When the recoil ejection of NH from the surface of β-Si3N4(0001) with 6.0 Si-H and 6.0 NH per nm² (recoil: 11.21 eV to whole NH, direction: outward normal, N-Si bonds to surface: 2, depth of group's N below highest atom: 1.22 Å, cell: 1.50 nm², temperature: 0 K, one trajectory) is calculated with r²SCAN molecular dynamics, the maximum atomic displacement in the slab as the NH clears the surface is 1.26 Å.
When a C–O defect pair (C_Si–Oᵢ) in 4H-carborundum (space group P6₃mc, #186) (4H polytype, charge 0, C1 symmetry, local vibrational mode: the 6th highest of 6, in a phonon gap) is calculated with r2SCAN (remark: its lab check passed, but had no case like this), the mode frequency (harmonic) is 658 cm⁻¹ and the harmonic frequency with ¹³C substituted for ¹²C at the defect C atom is 656 cm⁻¹.
We ran scalar-relativistic CCSD(T) on a neutral Ge atom interacting with a neutral Cd atom in vacuum (vs. Ecm, classical scattering on the repulsive part of V(r), lowest state found) (remark: not checked against measurements; a point of its curve is missing) and found that its cross section for momentum transfer at an energy of 100 eV is 4.49 Å² and its cross section for momentum transfer at an energy of 300 eV is 2.91 Å².
We ran B2GP-PLYP-D3(BJ)//ωB97X-D3(BJ) on the dissociative attachment process e + InFBr → Br⁻ + InF in the gas phase (remark: not checked against measurements) and found that its minimum energy thermochemically required for the reaction at 0 K is -2.02 eV.
When O interstitial in amorphous InGaZnO₄ (at a site where it rests at charge 0 as a peroxide ion, with O bonded to Ga at 2.05 Å, and O bonded to In at 2.15 Å, In at 2.21 Å, In at 2.65 Å) is calculated with HSE06 (remark: a learned potential made the glass; not checked against measurements, and a related check on crystals missed; the RPA puts such levels lower in energy; one site in one model), the Ec − ε(0/2-) is 0.74 eV.
When an inhibitor layer of (dimethylamino)trimethylsilane (bound by SiMe3(NMe2) + H* → SiC3H9* + C2H7N) on OH-terminated amorphous Al₂O₃ (7.2 OH nm⁻²) (in-plane cell area 1.11 nm²) is calculated with r²SCAN+rVV10 (remark: this method missed its lab check on layers' densities and losses; one patch of a glass that a learned potential made; the slab has a lower form), the saturation uptake per unit area, until sites run out or further molecules gain over 0.5 eV less than the first is 2.7 molecules per nm².
We ran HSE06 on r²SCAN geometries on a Zn atom (neighbours O at 2.05, 2.06, 2.09 and 2.12 Å; H at 1.64 Å; nearest metal Ga at 2.81 Å; 1.64 Å from the defect) at interstitial H (charge -1; as H on metal; nearest metals Zn at 1.6 Å, Zn at 1.8 Å, Ga at 2.8 Å, Ga at 2.9 Å and Ga at 3.1 Å) in amorphous oxide of Ga and Zn in the atomic ratio 1:2 (remark: such values missed their lab check; a learned potential made the glass; usually not the lowest form at this charge; the sign means little, as η is near 1) and found that its C_Q(⁶⁷Zn) is -23.2 MHz and its EFG asymmetry parameter η is 0.86.
When the band of the Si-H stretch of SiH bonded to Ge (one mode per cell) at the reacting site after the step SiH2Cl* → SiH* + HCl(g) (at two bonded surface atoms (Ge-SiH2Cl and Ge-H)) on otherwise H-terminated Si(110) (1.3 nm² per periodic cell) is calculated with PBEsol (remark: not checked against measurements; the product may have lower forms), the IR intensity per cell from the dynamic dipole normal to the surface is 4.9 km/mol.
We ran r²SCAN ΔSCF on r²SCAN+rVV10 geometries on a Cl atom (in C10H10ClHf; bonded to Hf, and to Hf of the surface) of the adsorbed product of the step O-H* + HfCp2Cl2 → O-Hf(C5H5)2Cl* + HCl on hydroxylated m-HfO₂(-111) with terminal and bridging OH coverages of 2.3 and 2.3 nm⁻² (surface concentration Γ = 0.76 nm⁻²) (remark: not checked against measurements; the product may have lower forms) and found that its core-level Cl 2p3/2 binding-energy shift (relative to Cl bonded to Hf in gaseous HfCp2Cl2) is -0.07 eV, its initial-state part of the Cl 2p3/2 shift (relative to Cl bonded to Hf in gaseous HfCp2Cl2) is 0.97 eV and its final-state (screening) part of the Cl 2p3/2 shift (relative to Cl bonded to Hf in gaseous HfCp2Cl2) is -1.04 eV.
When O trapped at a vacancy of Si in orthorhombic titanium disilicide (TiSi₂) (space group Fddd, #70) (1 Si and 2 Ti around the O atom, energy to form the vacancy counted, O₂ gas as the O source, removed Si placed in a pure Si reservoir) is calculated with r²SCAN+rVV10 on rescaled r²SCAN geometries (remark: not checked against measurements), the solution energy without ZPE correction is -0.58 eV and the dissolution energy with r2SCAN zero-point correction is -0.55 eV.
When the reaction O-H* + HfCl4 → O-HfCl3* + HCl at a full inhibitor layer of butyltrihydroxysilane (bound by Si(nBu)(OH)3 + H* → SiC4H11O2* + H2O; 2.8 per nm²) on OH-terminated amorphous SiO₂ (4.1 OH nm⁻²) (in-plane cell area 1.45 nm²) is calculated with rev-vdW-DF2//r²SCAN+rVV10 (remark: not checked against measurements; one patch of a glass that a learned potential made; the slab has a lower form), the transition-state level, with the zero of energy at the separated reactants is -0.10 eV, the transition-state energy relative to the adsorbed state is 1.24 eV, the transition-state energy difference between the inhibited and uninhibited surfaces (inhibited − uninhibited, each at its best site) is 0.37 eV, the ΔE_rxn (separated reactants → adsorbed products) is -0.22 eV and the net reaction energy with reactants and products at infinite separation is -0.06 eV.
We ran PBE0-D3(BJ)//ωB97X-D3(BJ) on dissociative electron attachment to gas-phase CuCl(N₂) producing CuCl⁻ and N₂ (remark: not checked against measurements) and found that its minimum energy thermochemically required for the reaction at 0 K is -0.29 eV.
When a Zn atom (bonded to 4 O; 3.30 Å from the defect) at an O vacancy (charge +2; the missing O was bonded to 2 In and 2 Zn; nearest metals Zn at 2.3 Å, In at 2.6 Å, Zn at 2.8 Å, In at 2.8 Å and Ga at 3.1 Å) in amorphous phase of In-Ga-Zn-O with 5:1:3 cation stoichiometry is calculated with r2SCAN (remark: such values missed their lab check; a learned potential made the glass; includes a lasting rearrangement of the glass), the C_Q(⁶⁷Zn) is -21.3 MHz and the EFG asymmetry parameter η is 0.56.
When an O vacancy with added H near the interface of amorphous HfO2 on amorphous InGa3Zn2O8 (0.2 Å into the amorphous HfO2 from interface 1) is calculated with r2SCAN (remark: one site in one model; includes a wider rearrangement of the stack; a lower structure may be missing; the passivant doesn't stay bonded at the defect; its depth differs with its charge; not checked against measurements), the energy required to remove the H atom to a free atom, with the Fermi level at the VBM of amorphous InGa₃Zn₂O₈ is 5.01 eV, the detachment energy of hydrogen as a free atom when the Fermi level lies at midgap of amorphous InGa₃Zn₂O₈ is 4.16 eV and the binding energy Eb referenced to an isolated H atom, positive for a bound state, for the Fermi level at the conduction band minimum of amorphous InGa₃Zn₂O₈ is 3.30 eV.
When an In atom (bonded to 6 O at 2.11 to 2.46 Å) in amorphous phase of In-Ga-Zn-O with 2:1:1 cation stoichiometry (pristine structure from quench run 7) is calculated with LAK on r²SCAN geometries (remark: such values missed their lab check, which had only other elements; a learned potential made the glass), the ¹¹⁵In C_Q is 165 MHz.
We ran r²SCAN-D4//ωB97X-D3(BJ) on the appearance of Cl⁺ from gaseous CoCl₃ under electron impact (co-products: CoCl₂ + 2 e⁻) (remark: not checked against measurements) and found that its minimum energy thermochemically required for the reaction at 0 K is 15.56 eV.